Computed values

crystal & space group & case & method & result & measured \\
\hline
Hg$_2$ZnS$_3$ & P3m1, No. 156 & - & PBE & lattice constant a 4.099 Å; lattice constant c 10.15 Å & - \\
GeSi2 & Cm & - & PBE & lattice constant a 20.41 Å; lattice constant b 3.931 Å; lattice constant c 6.803 Å; β of the conventional cell 109.5 ° & - \\
diiron arsenide & P4/nmm, No. 129 & - & PBEsol & lattice constant a 3.571 Å; lattice constant c 5.778 Å & a = 3.634, c = 5.985 Å (Cu2Sb type) \\
Cd3SeTe2 & Imm2 & - & PBE & lattice constant a 4.572 Å; lattice constant b 13.71 Å; lattice constant c 6.444 Å; density 5.521 g/cm³; mean distance to the nearest neighbour 2.741 Å; shortest distance between two atoms 2.683 Å & - \\
Ga3Al5N8 & P3m1 & Pb substituting for Ga (site 2 of 3), 16.7% Pb & PBEsol & lattice constant a 3.160 Å; lattice constant c 20.70 Å; mean distance from the doped site to its 4 nearest neighbours 2.269 Å; change in volume per atom 3.567 % & - \\
HfSn$_3$S$_8$ & R-3m, No. 166 & point defect $\mathrm{Sb_{S}}$ (next to 3 Sn), substitution level 1/32 & r2SCAN & lattice constant a 7.467 Å; lattice constant c 17.94 Å; mean distance from the doped site to its 3 nearest neighbours 2.873 Å; change in volume per atom 1.662 % & - \\
ordered CdSe$_{0.2}$Te$_{0.8}$ & Cm, No. 8 & point defect $\mathrm{S_{Te}}$ (site 3 of 4), substitution level 1/12 & PBE & lattice constant a 15.21 Å; lattice constant b 4.592 Å; lattice constant c 11.23 Å; mean distance from the doped site to its 4 nearest neighbours 2.613 Å; change in volume per atom -2.160 % & - \\
MoVS$_2$Se$_2$ & P3m1, No. 156 & point defect $\mathrm{Sb_{Se}}$ (next to 3 Mo), substitution level 1/8 & PBE+D3(BJ) & lattice constant a 3.220 Å; lattice constant c 12.09 Å; mean distance from the doped site to its 3 nearest neighbours 2.787 Å; change in volume per atom -0.032 % & - \\